Computed values

According to EAM (force field), Ti3Mo5 (Pbam) has a Voigt–Reuss–Hill shear modulus of 73.38 GPa, a Young's modulus (Voigt–Reuss–Hill average) of 190.5 GPa, a relative total energy (Cmmm phase taken as zero) of 53.04 meV per atom, a ν (Hill average) of 0.298, an aggregate compressional wave velocity VP of 5.706 km/s and a S-wave velocity of the polycrystalline material of 3.062 km/s.
At the PET-OMat-S (machine-learned potential) level, rhombohedral KSbTe2 (R3m, No. 160) (constrained to the RbSbTe2 lattice) shows a Voigt–Reuss–Hill shear modulus of 10.81 GPa, a Young's modulus (Voigt–Reuss–Hill average) of 27.48 GPa, a stiffness matrix element C11 of 37.98 GPa, a stiffness matrix element C12 of 12.58 GPa, a stiffness matrix element C13 of 11.38 GPa and a stiffness matrix element C33 of 33.98 GPa.
At the PET-MAD-S 1.6 (machine-learned potential) level, trigonal Ge2MgSSe2 (P-3m1, No. 164) shows a Voigt–Reuss–Hill shear modulus of 38.46 GPa, a Young's modulus (Voigt–Reuss–Hill average) of 95.91 GPa, a stiffness matrix element C11 of 112.0 GPa, a stiffness matrix element C12 of 35.17 GPa, a stiffness matrix element C13 of 43.23 GPa and a stiffness matrix element C33 of 100.8 GPa.
At the DFT-LDA level, tetragonal MgCoNi2B (P4/mmm, No. 123) shows a Voigt–Reuss–Hill shear modulus of 90.45 GPa, a Young's modulus (Voigt–Reuss–Hill average) of 234.1 GPa, a stiffness matrix element C11 of 404.5 GPa, a stiffness matrix element C12 of 73.33 GPa, a stiffness matrix element C13 of 81.29 GPa and a stiffness matrix element C33 of 426.8 GPa.
At the SevenNet-0 (machine-learned potential) level, monoclinic Ag7Cu (C2/m, No. 12) shows a Voigt–Reuss–Hill shear modulus of 16.95 GPa, a Young's modulus (Voigt–Reuss–Hill average) of 47.91 GPa, a ν (Hill average) of 0.414, an aggregate compressional wave velocity VP of 3.430 km/s, a S-wave velocity of the polycrystalline material of 1.316 km/s and a Debye temperature from elastic constants of 171.6 K.
According to EAM (force field), tetragonal Ti2FeCu9 (P4/mmm, No. 123) has a Voigt–Reuss–Hill shear modulus of 18.80 GPa, a Young's modulus (Voigt–Reuss–Hill average) of 50.97 GPa, a stiffness matrix element C11 of 86.29 GPa, a stiffness matrix element C12 of 59.92 GPa, a stiffness matrix element C13 of 85.46 GPa and a stiffness matrix element C33 of 101.9 GPa.
According to PET-MAD-S 1.6 (machine-learned potential), LiNaAl2Se4 (I-42m) has a Voigt–Reuss–Hill shear modulus of 14.03 GPa, a Young's modulus (Voigt–Reuss–Hill average) of 37.57 GPa, a stiffness matrix element C11 of 54.80 GPa, a stiffness matrix element C12 of 41.53 GPa, a stiffness matrix element C13 of 25.31 GPa and a stiffness matrix element C33 of 57.03 GPa.
At the MACE-MPA-0 (machine-learned potential) level, CdZn4O5 (Immm) shows a Voigt–Reuss–Hill shear modulus of 52.90 GPa, a Young's modulus (Voigt–Reuss–Hill average) of 142.7 GPa, a ν (Hill average) of 0.349, an aggregate compressional wave velocity VP of 5.742 km/s, a S-wave velocity of the polycrystalline material of 2.764 km/s and a Debye temperature from elastic constants of 417.4 K.
At the PET-OMat-S (machine-learned potential) level, orthorhombic HfZr3Mo2Si4 (Imma, No. 74) shows a Voigt–Reuss–Hill shear modulus of 108.1 GPa, a Young's modulus (Voigt–Reuss–Hill average) of 264.4 GPa, a highest Γ-point phonon frequency of the simulation cell of 442.1 1/cm, an energy relative to the Amm2 ordering of 0.007 meV per atom, a ν (Hill average) of 0.222 and an aggregate compressional wave velocity VP of 6.415 km/s.
At the EAM (force field) level, orthorhombic Ag5Al4 (Immm, No. 71) shows a Voigt–Reuss–Hill shear modulus of 29.61 GPa, a Young's modulus (Voigt–Reuss–Hill average) of 81.33 GPa, a stiffness matrix element C11 of 157.9 GPa, a stiffness matrix element C12 of 72.64 GPa, a stiffness matrix element C13 of 93.28 GPa and a stiffness matrix element C33 of 129.1 GPa.
According to EAM (force field), cubic MgTiNi4 (F-43m, No. 216) has a Voigt–Reuss–Hill shear modulus of 52.62 GPa, a Young's modulus (Voigt–Reuss–Hill average) of 138.6 GPa, a stiffness matrix element C11 of 181.1 GPa, a stiffness matrix element C12 of 99.03 GPa, a stiffness matrix element C44 of 62.17 GPa and a ν (Hill average) of 0.317.
At the DFT (r2SCAN) level, hexagonal HfPtSi (P-62m, No. 189) (constrained to the TiPtSi lattice) shows a Voigt–Reuss–Hill shear modulus of 125.8 GPa, a Young's modulus (Voigt–Reuss–Hill average) of 329.2 GPa, a stiffness matrix element C11 of 441.2 GPa, a stiffness matrix element C12 of 212.6 GPa, a stiffness matrix element C13 of 214.1 GPa and a stiffness matrix element C33 of 417.4 GPa.
At the SevenNet-l3i5 (machine-learned potential) level, orthorhombic MnCo3Te2Se2 (Cmm2, No. 35) shows a Voigt–Reuss–Hill shear modulus of 10.70 GPa, a Young's modulus (Voigt–Reuss–Hill average) of 30.43 GPa, a ν (Hill average) of 0.422, an aggregate compressional wave velocity VP of 3.397 km/s, a S-wave velocity of the polycrystalline material of 1.245 km/s and a Debye temperature from elastic constants of 156.6 K.
According to PET-OMat-S (machine-learned potential), rhombohedral HfTa2VC3 (R3m, No. 160) has a Voigt–Reuss–Hill shear modulus of 121.2 GPa, a Young's modulus (Voigt–Reuss–Hill average) of 309.4 GPa, a stiffness matrix element C11 of 443.7 GPa, a stiffness matrix element C12 of 133.9 GPa, a stiffness matrix element C13 of 131.7 GPa and a stiffness matrix element C33 of 396.8 GPa.
At the DFT (r2SCAN) level, rhombohedral BiGaCl6 (R-3, No. 148) shows a Voigt–Reuss–Hill shear modulus of 18.82 GPa, a Young's modulus (Voigt–Reuss–Hill average) of 46.60 GPa, a stiffness matrix element C11 of 50.94 GPa, a stiffness matrix element C12 of 10.19 GPa and a stiffness matrix element C13 of 22.31 GPa.
According to PET-OMAD-S (machine-learned potential), NbAlRu (Pmma) has a Voigt–Reuss–Hill shear modulus of 77.44 GPa, a Young's modulus (Voigt–Reuss–Hill average) of 202.6 GPa, a ν (Hill average) of 0.308, an aggregate compressional wave velocity VP of 5.910 km/s, a S-wave velocity of the polycrystalline material of 3.112 km/s and a Debye temperature from elastic constants of 417.3 K.